First-principles data

a-InGaZnO$_4$ with OH coverage of 6.9 nm⁻², O atom (in MoO2; bonded to Mo; accepting an H bond from O; one of 2 alike) of the adsorbed product of the step O-H* + O-MoO2Cl* → (O)2MoO2* + HCl (earlier: MoO2Cl2 binds at O-H and loses Cl as HCl), adsorbed at an areal density of 0.86/nm² by r2SCAN ΔSCF on r2SCAN+rVV10 geometries (remark: its lab check passed, but had no case like this; one small patch, and a learned potential made the glass; the surface is metastable, as it has a lower form; the product may have lower forms) -> O 1s binding energy (referenced to the vacuum level of the adsorbate-free surface, calibrated to one measured line) 535.32 eV, O 1s chemical shift referenced to the substrate's own O 1s line 0.77 eV, ΔBE_initial(O 1s) vs. substrate peak 0.52 eV, O 1s final-state shift vs. the substrate line 0.25 eV
fluorinated m-HfO$_2$(-111) at a coverage of 18.3 F atoms nm⁻², surface O atom (bonded to 2 Hf; 3.6 Å below the adsorbate-free surface's top heavy atom) beside intact adsorbed SiMe2(NMe2)2, adsorbed at an areal density of 0.76/nm² by HSE06 ΔSCF on r2SCAN+rVV10 geometries (remark: its lab check passed, but had no case like this; the surface is metastable, as it has a lower form; a bond of the surface opens) -> O 1s binding energy (referenced to the vacuum level of the adsorbate-free surface, calibrated to one measured line) 536.91 eV, O 1s chemical shift referenced to the substrate's own O 1s line -1.04 eV
a-SiO$_2$ with OH coverage of 4.1 nm⁻², surface O atom (bonded to Si, and to Hf of the adsorbate; 0.5 Å below the adsorbate-free surface's top heavy atom; one of 2 alike) beside the adsorbed product of the step O-H* + O-HfI3* → (O)2HfI2* + HI (earlier: HfI4 binds at O-H and loses I as HI), adsorbed at an areal density of 0.69/nm² by HSE06 ΔSCF on r2SCAN+rVV10 geometries (remark: its lab check passed, but had no case like this; one small patch, and a learned potential made the glass; the surface is metastable, as it has a lower form; the product may have lower forms) -> O 1s binding energy (referenced to the vacuum level of the adsorbate-free surface, calibrated to one measured line) 537.46 eV, O 1s chemical shift referenced to the substrate's own O 1s line -0.71 eV
bare α-Al2O3(0001), surface O atom (bonded to 4 Al; level with the adsorbate-free surface's top heavy atom) beside reacted NF3 (split into NO (with O from the slab, with no bond to the surface) and 3 × F (on Al)), coverage 0.73 per nm² by HSE06 ΔSCF on r2SCAN+rVV10 geometries (remark: its lab check passed, but had no case like this; other products may be lower) -> O 1s binding energy (referenced to the vacuum level of the adsorbate-free surface, calibrated to one measured line) 536.63 eV, O 1s chemical shift referenced to the substrate's own O 1s line 1.39 eV
Mo(110) with one threefold-site O atom per two top-layer Mo atoms (2×1 periodicity), O atom (bonded to Ru, and to 3 Mo of the surface; one of 3 alike) of intact adsorbed RuO4, adsorbed at an areal density of 0.89/nm² by RPBE ΔSCF on r2SCAN+rVV10 geometries (remark: its lab check passed, but had no case like this; partly dissociated, with a bond stretched by over 18%; at best metastable, as a reacted form is lower; a bond of the surface opens) -> O 1s core-level binding energy (CLBE, Fermi-level reference, aligned to one measured peak) 530.65 eV
bare Ru(0001), O atom (in C8H10ORu; bonded to C, and to Ru of the surface) of reacted RuCpEt(CO)2 (split into C8H10ORu (on Ru) and CO (on Ru)), coverage 0.99 per nm² by RPBE ΔSCF on r2SCAN+rVV10 geometries (remark: its lab check passed, but had no case like this; other products may be lower) -> O 1s core-level binding energy (CLBE, Fermi-level reference, aligned to one measured peak) 531.34 eV
hydroxylated (-111) surface of monoclinic ZrO$_2$ with 4.5 bridging OH groups per nm², O atom (in C2H3O2; bonded to C, and to Zr of the surface) of reacted acetic acid (split into C2H3O2 (on Zr) and H (on O)), adsorbed at an areal density of 0.75/nm² by PBEsol ΔSCF on r2SCAN+rVV10 geometries (remark: its lab check passed, but had no case like this; other products may be lower) -> O 1s binding energy (referenced to the vacuum level of the adsorbate-free surface, calibrated to one measured line) 536.47 eV, O 1s chemical shift referenced to the substrate's own O 1s line 1.65 eV
bare bixbyite In2O3(111), surface O atom (bonded to 4 In; 1.8 Å below the surface's top heavy atom; one of 12 alike) by PBEsol ΔSCF on r2SCAN+rVV10 geometries -> binding energy E$_b$ of the oxygen 1s level with respect to the vacuum level on a scale anchored to one measured peak 534.98 eV, O 1s chemical shift referenced to the substrate's own O 1s line -0.13 eV